DFT results

At the DFT (r2SCAN) level, Bi6O8S (R-3) shows a theoretical band gap of 2.39 eV.
At the DFT (r2SCAN) level, the (001) surface of Ru4Zn2Si3 (I4/mmm) (remark: on (001), next to Ru and Zn) shows a barrier to splitting gaseous H2 in r2SCAN of 1.34 eV, a transition-state energy for splitting H2 in r2SCAN of 1.34 eV and an energy of H2's fragments side by side in r2SCAN of 0.46 eV.
At the DFT (r2SCAN) level, CuS (R3̄m) shows a theoretical band gap of 0.00 eV.
At the G0W0@r²SCAN (with r²SCAN's spin-orbit coupling added) level, Li₃Ga₃As₄O₁₂ (P2₁2₁2) shows a theoretical least direct gap by G0W0 with spin-orbit coupling of 6.38 eV and a theoretical excess of the least direct gap over the band gap by G0W0 with spin-orbit coupling of 0.00 eV.
According to DFT (r2SCAN), NiSnF₆ (R3̄) has a theoretical band gap of 3.29 eV.
At the r²SCAN+rVV10 level, AcOI (P4/nmm) shows a density of 7.36 g/cm³, an energy above competing phases of -191 meV/atom and a cohesive energy of 5.82 eV/atom.
According to DFT (r2SCAN), K₂Au₃Te₃ (Fdd2) has a shear modulus of 10 GPa and a Young's modulus of 29 GPa.
At the DFT (r2SCAN) level, Rb₅AgP₂ (Immm) shows an energy of formation of -0.15 eV/atom.
At the OFR2 level, Hf₉N₄S₈ (P3̄m1) shows a density of 9.23 g/cm³ and a states at Fermi level of 0.18 per eV per atom.
At the DFT (r2SCAN) level, the (001) surface plane of Ti₂GaAl₄Ge (C2/m) shows a surface energy of 1.64 J/m2.
At the DFT (r2SCAN) level, RbHf₂NbN₄ (P6₃mc) shows an energy of formation of -1.39 eV/atom.
According to DFT (r2SCAN), Mn₁₅Ge₅C₄ (P4/m) has a volume of 13.2 Å³/atom.
At the DFT (r2SCAN) level, Y3IrS6 (Ia-3) shows a net moment of 0.00 μB/atom.
At the r²SCAN+rVV10 level, MgHg2 (P63/mmc) shows a shear modulus of 8 GPa and a Young's modulus of 24 GPa.
According to hybrid DFT (HSE06), InSiAsO₆ (P312) has an energy of formation of -1.92 eV/atom.
At the r²SCAN+rVV10 level, NbGaSi (Fdd2) shows a volume of 15.4 Å³/atom.
According to r²SCAN+rVV10, Ca3ThN3 (Pm-3m) (remark: the magnetic order is undecided) has a net moment of 0.14 μB/atom.
At the DFT (r2SCAN) level, LiZn2Ta2F15 (P3c1) shows a net moment of 0.00 μB/atom.
According to r²SCAN+rVV10, Tl₃Zr₄Te₅ (P6̄m2) (spin polarization neglected) has a volume of 26.9 Å³/atom.
At the DFT (r2SCAN) level, Rb₂PtTeO₅ (Cmcm) shows a volume of 15.8 Å³/atom.
According to DFT (r2SCAN), the (012) surface plane of TiCoCu₂ (Pmmn) has a surface energy of 2.09 J/m2.
At the r²SCAN+rVV10 level, NiMnF₈ (P2₁2₁2) shows a density of 4.09 g/cm³ and a cohesive energy of 3.64 eV/atom.
According to DFT (r2SCAN), Nb₆Si₅ (Ibam) has a volume of 15.7 Å³/atom.
At the r²SCAN+U level, the Cu interstitial (Cuᵢ) in V₄WMo₃O₂₂ (Cc) (remark: may include the filling of a band) shows a binding energy of one added Cu atom of -0.04 eV.